r2SCAN meta-GGA run on Sc8Ru2In in Imm2, 99Ru Mössbauer spectrum finished: chemical isomer shift of Ru relative to ruthenium metal = 0.14 mm/s, Ru quadrupole interaction eQV_zz = 0.62 mm/s, electric field gradient (EFG) Vzz at ruthenium nuclei = 8.06 ×10²¹ V/m², ηQ(Ru) = 0.89
r2SCAN meta-GGA run on SrNiRuP2 in #119, 99Ru Mössbauer parameters finished: chemical isomer shift of Ru relative to ruthenium metal = -0.27 mm/s, Ru quadrupole interaction eQV_zz = -0.06 mm/s, electric field gradient (EFG) Vzz at ruthenium nuclei = -0.73 ×10²¹ V/m², ηQ(Ru) = 0.00
r2SCAN meta-GGA run on CaCu3MnRu3O12 in R-3, 99Ru Mössbauer spectrum finished: chemical isomer shift of Ru relative to ruthenium metal = -0.22 mm/s, Ru quadrupole interaction eQV_zz = 0.20 mm/s, electric field gradient (EFG) Vzz at ruthenium nuclei = 2.59 ×10²¹ V/m², ηQ(Ru) = 0.79
r2SCAN meta-GGA run on La4RuPd3 in #25, 99Ru Mössbauer parameters finished: chemical isomer shift of Ru relative to ruthenium metal = -0.10 mm/s, Ru quadrupole interaction eQV_zz = 0.51 mm/s, electric field gradient (EFG) Vzz at ruthenium nuclei = 6.59 ×10²¹ V/m², ηQ(Ru) = 0.93